First-principles data

| crystal | symmetry | system | theory | remark | result | experimental value |
|---|---|---|---|---|---|---|
| Heusler MgNi2In | - | (1 1 0) slab, 6.5 Å thick film | r2SCAN | - | average DOS within approximately ±0.2 eV of the Fermi level 0.629 states/eV per atom | - |
| AgZnPSO3 | #1 | - | sX-LDA | - | calculated band gap 3.24 eV | - |
| famatinite-type Cu3AsSe4 | - | Ca_Cu defect (site 1 of 2), 1/12 substitution | PBEsol | - | average DOS within approximately ±0.4 eV of the Fermi level 0.390 states/eV per atom | - |
| ordered In0.5Al0.5P | #8 | F_i^{×} defect, supercell of 36 atoms | r2SCAN+D3(BJ) | - | calculated widest gap in the density of states around EF 1.936 eV; calculated occupied-unoccupied gap 0.000 eV | In0.5Al0.5P (alloy, F-43m): smallest direct gap = 2.61 eV (film, 6e+17 carriers per cm³, p-type cladding layer in laser structure, photoreflectance) |
| AgTe3I | #53 | - | r2SCAN | - | calculated widest gap in the density of states around EF 1.259 eV; calculated occupied-unoccupied gap 1.259 eV | - |
| NbSi | #198 | (0 0 1) slab, 7.5 Å thick film | PET-MAD-S 1.6 (machine-learned potential) | - | surface energy 2.06 J m⁻² | - |
| SrMgPdGe2 | #119 | (1 0 0) slab, 4.3 Å thick film | r2SCAN+rVV10 | doubtful | average DOS within approximately ±0.2 eV of the Fermi level 0.498 states/eV per atom | - |
| ZrVSe4 | P21 | (001) surface, 13.1 Å film | PBEsol | - | magnetization M 0.17 Bohr magnetons per atom | - |